## S-for-Ni substitution at the coincidence-site-lattice interface of NiSi₂(111) (Si-terminated) and TaN(0001) (WC-type, Ta-terminated), energetically preferred site, 0.88 nm² of interface per solute atom, 7:12 surface cells matched at 10.9°, mismatch strain of -1% and -1% taken up by TaN
r2SCAN meta-GGA results
remark: an idealized interface, with no sites tried inside the TaN
nearest Ta neighbour distance from the S solute: 2.38 Å
nearest Si neighbour distance from the S solute: 2.40 Å
nearest N neighbour distance from the S solute: 3.13 Å
nearest Ni neighbour distance from the S solute: 3.13 Å
Bader charge on the S solute atom: -1.20 e
S solute Voronoi volume: 15.1 Å^3